DFT results

[PET-MAD (a learned potential)] O2 on a one-atom-thick Cu overlayer on Rh(111) with 3/8 ML of O adatoms at sites neighboring the pair: activation energy for O2 dissociation = 0.00 eV, energy of dissociative adsorption of O2 = -2.27 eV
[BEEF-vdW (VASP)] O2 on V(110), bare: activation energy for O2 dissociation = 0.00 eV, energy of dissociative adsorption of O2 = -9.97 eV, WF before O2 adsorption = 4.93 eV
[BEEF-vdW (VASP)] O2 on Rh_ML/Pt(111) (θO = 1/4 ML): activation energy for O2 dissociation = 0.00 eV, energy of dissociative adsorption of O2 = -3.41 eV, WF before O2 adsorption = 5.80 eV
[PET-MAD (a learned potential)] O2 on Rh(111), bare: activation energy for O2 dissociation = 0.00 eV, energy of dissociative adsorption of O2 = -5.59 eV